gas-phase abstraction TiCpCl3 + SiCl3 → TiCpCl2 + SiCl4
functional: r2SCAN-D4//ωB97X-D3(BJ)
remark: the same calculation in ωB97M-V missed its lab check on transition metals' reaction enthalpies
enthalpy of reaction at 298 K: -71.5 kJ/mol

m-HfO$_2$, Zr$_{\mathrm{Hf}}$-La$_{\mathrm{Hf}}$ complex, charge +1, spin 1, about C1 symmetry, nucleus: Hf with 7 O at 2.00 to 2.30 Å, 3.98 Å from the atom with the most spin
functional: DD-PBE0 on HSE06 geometries
N↑ − N↓ in the atom's Voronoi cell: -0.013 electrons

OH-terminated α-cristobalite SiO$_2$(101) with 4.9 OH nm⁻² as single silanols, reaction O-Si(NMe2)3* + NH3 → O-Si(NH2)(NMe2)2* + HNMe2 (co-reactant's ligand exchange; following O-H* + Si(NMe2)4 → O-Si(NMe2)3* + HNMe2; the grafted Si is bonded to one O of the surface), periodic cell with a 1.63 nm² cross section
functional: r2SCAN+rVV10
product bond length r(Si–N) for the newly formed bond: 1.73 Å
product bond length r(H–O) for the newly formed bond: 0.99 Å

sodium and yttrium co-doped zinc blende ZnO, 8.33 at.% Na and 8.33 at.% Y on the cation sublattice, unstressed, disorder represented by a single Zn$_{40}$Na$_4$Y$_4$O$_{48}$ quasirandom cell
functional: r²SCAN
remark: not checked against measurements
energy relative to the wurtzite phase: 20.1 meV per formula unit

clean NiAl(110) surface, ordered monolayer of the phosphonic acid C18H39O3P (R-PO(OH)2 → RPO3H* + ½ H2, R = octadecyl), surface density 4.33 molecules per nm², 1 in each cell
functional: r2SCAN+rVV10 on rev-vdW-DF2 geometries
remark: not checked against measurements
per-molecule reaction energy ΔE$_r$ (from the uncoated surface and gaseous reactant, ΔE$_r$ < 0 favorable): -3.79 eV
work function Φ of the uncoated substrate: 4.90 eV

ordered Hf$_{0.5}$Zr$_{0.5}$O$_2$ in Pc, Y$_{\mathrm{Zr}}$-La$_{\mathrm{Hf}}$ complex, polar orthorhombic phase, Hf and Zr in alternate (001) planes, charge -1, spin 1/2, about C1 symmetry, nucleus: Y with 7 O at 2.16 to 2.37 Å, part of the defect, 6.97 Å from the atom with the most spin
functional: r2SCAN on HSE06 geometries
remark: this charge is never the stable one; the defect's images may have set the spin's place
N↑ − N↓ in the atom's Voronoi cell: 0.000 electrons

H diffusion into the Al/Rh-terminated RhAl(110) surface, adsorbed hydrogen at 10.6 atoms per nm² (8 per cell), only the most loosely bound atom below the surface, moving from its most favorable site at most 2.15 Å deep to the most favorable one between 2.15 and 4.3 Å deep
functional: rev-vdW-DF2
remark: not checked against measurements; not the effective barrier, as the route passes a lower minimum that would trap the atom
transition-state energy relative to the initial state, excluding zero-point energy: 0.50 eV

4H-SiC in P63mc, S on C's site next to interstitial N, 4H polytype, charge +1, on the C site with 4 Si at 1.88 to 1.90 Å
functional: r²SCAN
remark: such values missed their lab check
C 1s binding energy shift relative to defect-free bulk in the initial-state approximation (single atom 2.0 Å from the defect centre): 0.68 eV
initial-state C 1s ΔBE referenced to the defect-free host (1 atom, distance to defect center 2.6 Å, algebraic minimum over 2 nonequivalent sites at that distance): -0.34 eV
initial-state chemical shift of the carbon 1s binding energy, referenced to the perfect lattice, for the atom with the higher value of 2 distinct kinds lying 2.6 Å from the centre of the defect: 0.19 eV
C 1s binding energy shift relative to defect-free bulk in the initial-state approximation (single atom 2.9 Å from the defect centre): 0.68 eV
C 1s binding energy shift relative to defect-free bulk in the initial-state approximation (single atom 3.1 Å from the defect centre): 0.69 eV
C 1s binding energy shift relative to defect-free bulk in the initial-state approximation (single atom 3.3 Å from the defect centre): 0.39 eV

Mo$_3$Si in Pm$\bar{3}$n, solute Rh atoms, Δμ$_i$ ≤ 0 and vacancy E$_f$ ≥ 0 as the only bounds on the rich limits, no limits from other compounds
functional: r²SCAN
remark: not checked against measurements
Q$_{int}$ (equilibrium, Mo-rich, from the most stable site): 6.92 eV
Q$_{int}$ (equilibrium, Si-rich, from the most stable site): 6.66 eV

Ir(111) with no preadsorbed species, band of the Si-Cl stretch of Cl bonded to Ir and Si (mixed with the symmetric Ir-Si stretch of SiH bonded to Cl and two Ir; the higher in wavenumber of 2 such; one mode per cell) at the reacting site before the step SiH2Cl* → SiH2* + Cl* (earlier: SiH2Cl2 dissociates at its bond to Cl), lateral cell size 1.0 nm²
functional: rev-vdW-DF2
remark: not checked against measurements; one H had left the Si atom beforehand, which the equation doesn't show
infrared intensity I$_⊥$ (per cell, field perpendicular to the surface plane): 14 km/mol

surface HBr dissociation, HBr* → Br* + H*, on Mo–Si-terminated tetragonal MoSi$_2$(110)
functional: harmonic transition-state theory on RPBE//rev-vdW-DF2
remark: the saddle is mainly another motion than the bond's breaking
log₁₀ of the forward rate constant k$_f$ (s⁻¹) at 200 °C: 12.7
log₁₀ of the forward rate constant k$_f$ (s⁻¹) at 300 °C: 12.8
log₁₀ of the forward rate constant k$_f$ (s⁻¹) at 400 °C: 12.8
common logarithm of the rate constant of the back reaction in s⁻¹ per site, at 300 °C and unit coverages: 2.2
log10 of the reaction probability per incident gas molecule at 300 °C: -1.3

[ReO$_3$(H$_2$PO$_4$)(H$_2$O)$_2$] in aqueous solution, distorted octahedral, singlet, ligand bound by 1 phosphoryl O, protonated at phosphoryl O ×2; ligand, in any protonation state: phosphate
functional: ωB97M-V/SMD//B3LYP-D4 with no outer waters
bond order (Wiberg) between Re and the ligand phosphoryl O: 0.41
min. WBI(Re=O): 1.54
largest Re=O Wiberg bond index: 1.58
min. Re–O(aqua) Wiberg bond order (WBO): 0.22
largest Wiberg index between rhenium and any aqua ligand: 0.24

P-doped silica glass (PSG, atomic P/Si = 1/8, Si$_{32}$P$_4$O$_{74}$ supercell), reaction Si-O + H2S → Si-SH + H-O of one molecule with one Si-O bond, breaking one 1.62 Å bond, chosen for its low saddle-point energy, between an attacked Si with 4 O ligands and a leaving O linking 2 Si at an angle of 132°
functional: rev-vdW-DF2 on r2SCAN+rVV10 geometries
remark: not checked against measurements; the glass is a bond-switching model
ΔE(free molecule + empty glass → pre-reaction complex): -0.12 eV

w-AlN, N$_{\mathrm{i}}$-Sc$_{\mathrm{Al}}$ complex, charge 0, spin 1/2, about Cs symmetry, nucleus: Al with 4 N at 1.87 to 1.90 Å, 4.49 Å from the atom with the most spin, mean of 2 alike
functional: PBEsol on HSE06 geometries
remark: the isotropic part lacks core polarization
²⁷Al isotropic hyperfine coupling constant: 16.0 MHz
²⁷Al anisotropic hyperfine constant b (A∥ = a + 2b): 1.62 MHz

GaN in P6$_3$mc, substitutional Be on the Ga site at a pure-edge threading dislocation (b = a), Burgers vector 1/3⟨11-20⟩, line along [0001], glide plane (1-100), core structure: 8 ring, one defect per 10.4 Å of line
functional: HSE06 on r2SCAN geometries
remark: the same calculation in r2SCAN missed its lab check in Si
E$_b$ to the dislocation (q = -1, E$_b$ > 0 attractive): 1.87 eV

amorphous Ga2O3, O atom (neighbours Ga at 1.86 Å (which has 4 O), Ga at 1.87 Å (4 O), Ga at 1.92 Å (4 O); 2.36 Å from the defect) at an O vacancy (charge 0; the missing O was bonded to 3 Ga; nearest metals Ga at 1.6 Å, Ga at 1.8 Å, Ga at 2.1 Å, Ga at 3.1 Å and Ga at 3.3 Å)
functional: LAK with a full core hole on r2SCAN geometries
remark: such values missed their lab check; a learned potential made the glass
E$_{onset}$(with defect) − E$_{onset}$(without defect) for the same atom's O K-edge absorption: -0.29 eV
O K-edge absorption centroid shift relative to the same atom without the defect: -0.09 eV

non-crystalline In-Ga oxide of metal composition In:Ga = 1:5, Ga atom (bonded to 4 O; 3.10 Å from the defect) at an O vacancy with one H 3.2 Å away (charge -1; as H on metal; the missing O was bonded to 3 Ga; the metals nearest to the vacant site are Ga at 1.6 Å, In at 1.8 Å, Ga at 2.1 Å, Ga at 3.1 Å and Ga at 3.4 Å)
functional: r²SCAN
remark: not checked against measurements; a learned potential made the glass; metals trap two of the electrons, and in HSE06 such forms are almost never as stable as charge +1; without the cell's charged background, about 0.2 eV higher per unit of positive charge; with the core hole its sign may differ
initial-state chemical shift of the Ga 1s binding energy from its mean in the defect-free film: 0.00 eV
initial-state contribution to the Ga 1s binding energy shift, referenced to the same atom with no defect present: -0.58 eV

amorphous In-Zn oxide (In:Zn = 2:1), Zn atom (with a share of the trapped electrons; neighbours O at 1.90, 1.94 and 2.19 Å; nearest metal In at 2.72 Å; 1.76 Å from the defect) at an O vacancy with one H 3.8 Å away (charge -1; as H on metal; the missing O was bonded to 3 In and 1 Zn; the metals nearest to the vacant site are Zn at 1.8 Å, In at 1.8 Å, In at 2.2 Å, Zn at 2.9 Å and In at 3.2 Å)
functional: LAK ΔSCF on r2SCAN geometries
remark: not checked against measurements; a learned potential made the glass; it may ionize in a larger cell; metals trap two of the electrons, and in HSE06 such forms are almost never as stable as charge +1; without the cell's charged background, about 0.2 eV higher per unit of positive charge
Zn 2p chemical shift in binding energy, referenced to the average of all Zn sites in the defect-free film: -0.07 eV

aqueous [Pd(C2O4)2]²⁻, square planar, singlet, ligand bound by 4 carboxyl O; ligand, in any protonation state: oxalate
functional: B3LYP-D4/C-PCM with no outer waters
ZPE correction: 139.4 kJ/mol
CN(Pd): 4

hafnium diffusion along the Σ5 (210)[001] symmetric tilt grain boundary in fcc copper
functional: GGA-PBEsol
remark: the same calculation in r2SCAN missed its lab check
solute segregation energy from the preferred site in bulk copper (negative for binding): -1.26 eV

amorphous In-Ga-Zn oxide (In:Ga:Zn = 2:1:3), O atom (bonded to 2 In and 2 Zn; 3.60 Å from the defect) at an O vacancy holding one H (charge +1; as H on metal; the missing O was bonded to 3 In and 1 Zn; nearest metals In at 2.0 Å, In at 2.1 Å, Zn at 2.5 Å, In at 2.6 Å and Zn at 3.2 Å)
functional: r²SCAN
remark: not checked against measurements; a learned potential made the glass; without the cell's charged background, about 0.2 eV higher per unit of positive charge; with the core hole its sign may differ
initial-state chemical shift of the O 1s binding energy from its mean in the defect-free film: -0.20 eV
initial-state contribution to the O 1s binding energy shift, referenced to the same atom with no defect present: 0.22 eV

initially bare Si-Co-Si-trilayer-terminated CoSi$_2$(111) after adsorption of 8.2 O per nm², reaction O(g) → O(surface), lateral cell area of 1.10 nm²
functional: r2SCAN+rVV10
remark: not checked against measurements; a rebuilt layer, which a real surface needn't reach
integral reaction energy at this coverage, averaged from zero coverage: -6.71 eV

initially bare GaAs(110), after adsorbing 5.9 F per nm², reaction 1/2 F2(g) → F(surface), 1.35 nm² cell
functional: HSE06//r2SCAN+rVV10
remark: r2SCAN+rVV10 missed its lab check on metals; a rebuilt layer, which a real surface needn't reach
integral reaction energy at this coverage, averaged from zero coverage: -3.46 eV
mean energy of reaction for raising the coverage from 4.4 per nm² to this value: -3.75 eV

α-quartz GeO$_2$, V$_{\mathrm{O}}$-V$_{\mathrm{Ge}}$ complex, charge -2, atom: O with 1 Ge at 1.68 Å, 2.0 Å from the defect
functional: r2SCAN ΔSCF
remark: such values missed their lab check; an unsure alignment
E$_B$(O 1s) − E$_B$(O 1s, perfect crystal): -3.70 eV
initial-state component of the oxygen 1s XPS chemical shift, referenced to the defect-free host: -3.28 eV

a single Sb adatom on hydroxylated α-Al2O3(0001), with 15.3 bridging OH per nm², unreacted with the surface
functional: r2SCAN+rVV10
remark: this method missed its lab check
adsorption energy relative to the isolated gas-phase atom (positive = exothermic): 0.45 eV

IrSi in Pnma, He bound to the Ir vacancy, He coordinated by 6 Si and 4 Ir
functional: RPBE on rescaled r2SCAN geometries
remark: not checked against measurements
vacancy trapping energy of interstitial helium neglecting zero-point energy (positive when trapping is favorable): 1.83 eV
E$_b$(He–vacancy) for interstitial He (positive = bound, incl. r²SCAN ZPE): 1.88 eV

ordered Ga$_{0.25}$Al$_{0.75}$P in P$\bar{4}$3m, Ni$_{\mathrm{Ga}}$, atomically ordered alloy
functional: HSE
nearest-neighbor Ni-P distance (charge state 0): 2.30 Å
Ni displacement from the ideal lattice site, charge state 0: 0.01 Å
nearest-neighbor Ni-P distance (charge state -1): 2.31 Å
Ni displacement from the ideal lattice site, charge state -1: 0.13 Å
nearest-neighbor Ni-P distance (charge state -2): 2.31 Å
Ni displacement from the ideal lattice site, charge state -2: 0.04 Å

regular O atom near the interface of SiO2 on Si0.5Ge0.5(001) strained to Si, 0.5 Å into the amorphous SiO2 from interface 1, total charge +1, reaction: H in a bond of the channel → H on the interface's O
functional: r2SCAN + transition-state theory with a kT/h prefactor
remark: one path at one site in one model; not checked against measurements
zero-point-corrected log10 of the reverse reaction rate in s⁻¹ at 125 °C: -0.5
zero-point-corrected log10 of the reverse reaction rate in s⁻¹ at 400 °C: 5.2

NbSi$_2$ in P6$_2$22, Ta$_{\mathrm{Nb}}$
functional: PBEsol on r2SCAN geometries
remark: not checked against measurements
heat of solution of tantalum (references: bulk Ta and bulk Nb): 0.22 eV

an extra Cl atom in amorphous Ru80P20, in one cell, at the most stable site, with nearby atoms Ru 2.34, Ru 2.37, Ru 2.40, Ru 2.54, Ru 2.62, Ru 2.98 Å away, without zero-point energy
functional: r²SCAN
remark: not checked against measurements; a site's energy may be too low, if the glass itself settled; a most stable site has a host atom moved to another place, and a lower one may have been missed; a learned potential made the glass
energy change per atom on dissolving from Cl$_2$ gas into the most stable site: 1.49 eV

gas-phase formation of Ti(CH$_3$)$_2$I$_2$ and Al(CH$_3$)$_2$I from Ti(CH$_3$)I$_3$ and Al(CH$_3$)$_3$ via ligand exchange
functional: PBE0-D3(BJ)//ωB97X-D3(BJ)
remark: not checked against measurements; the saddle lies below the separated products; a lower saddle may exist
enthalpy of activation at 298 K (singlet pathway, from separated reactants): -14.1 kJ/mol

a-In-Zn-O (In:Zn = 5:1) containing an O_i defect, where the defect of charge 0 is a peroxide species, each O coordinated to Zn and In, the first at 1.95 and 2.36 Å, the second at 2.12 and 2.15 Å, respectively
functional: HSE06 (relaxed in HSE06)
remark: a learned potential made the glass; not checked against measurements, and a related check on crystals missed; the RPA puts such levels lower in energy; one site in one model; includes a lasting rearrangement of the glass
(0/-2) transition level below the conduction band: 0.45 eV